{"formula": "Al₂La₆S₁₄Si", "sg": "P3", "xc": "r²SCAN", "remark": "signs depend on the cell's orientation", "e11 [C m⁻²]": -0.03, "e14 [C m⁻²]": -0.03, "e15 [C m⁻²]": -0.17, "e22 [C m⁻²]": -0.02, "e31 [C m⁻²]": -0.39, "e33 [C m⁻²]": 0.45}
{"formula": "ZnGa2Te3Se", "sg": "P1", "xc": "r2SCAN + spin-orbit coupling", "undoped conductivity σ divided by scattering time τ at 600 K [×10¹⁸ per Ω m s]": 2.6e-05, "undoped conductivity σ divided by scattering time τ at 900 K [×10¹⁸ per Ω m s]": 0.0027}
{"formula": "Li₁₆N₈Nb₂O", "sg": "R-3", "case": "T = 600 K", "xc": "r²SCAN", "κ_lat [W/m-K]": 3.0, "lattice thermal conductivity without isotope scattering [W/m-K]": 3.0, "phonon thermal conductivity for a grain size of 100 nm [W/m-K]": 2.8, "thermal diffusivity of the lattice [mm²/s]": 0.77, "volumetric specific heat at constant volume [MJ/(m³ K)]": 3.94, "anharmonic linewidth/frequency (heat-capacity-weighted, %)": 7.6}
{"formula": "Li₂P₂Th", "sg": "P-3m1", "case": "T = 300 K", "xc": "r²SCAN", "frequency at which the normalised accumulated lattice thermal conductivity for 100 nm crystallites reaches 50% [cm⁻¹]": 76, "frequency at which the normalised accumulated lattice thermal conductivity for 100 nm crystallites reaches 90% [cm⁻¹]": 219}
{"formula": "CuAsS2", "sg": "Pnma", "case": "at 300 K", "xc": "r2SCAN+rVV10", "50% quantile of the κ_L-weighted phonon frequency distribution [cm⁻¹]": 41, "90% quantile of the κ_L-weighted phonon frequency distribution [cm⁻¹]": 92}
{"formula": "high-pressure orthorhombic FeP₄", "xc": "r²SCAN", "longitudinal e_max [C m⁻²]": 0.12, "highest longitudinal piezoelectric charge constant d [pC/N]": 0.7, "max. shear d coefficient [pC/N]": 2.9, "magnitude of the piezoelectric charge constant under hydrostatic pressure [pC/N]": 0.0, "maximum longitudinal piezoelectric voltage coefficient [mV m/N]": 3.6, "square of the maximum thickness-mode electromechanical coupling factor [%]": 0.0}
{"formula": "Cd2Os(CN)6", "sg": "P-31m", "xc": "r²SCAN", "high-frequency dielectric constant": 3.79, "ionic dielectric constant": 3.48, "optical refractive index": 1.95, "birefringence": 0.145, "below-gap reflectance": 0.103, "α_e [Å³ per formula unit]": 26.7}
{"formula": "BaO₃Sr₂", "sg": "Immm", "xc": "r²SCAN", "specific heat c_v at 298 K [J/g·K]": 0.379}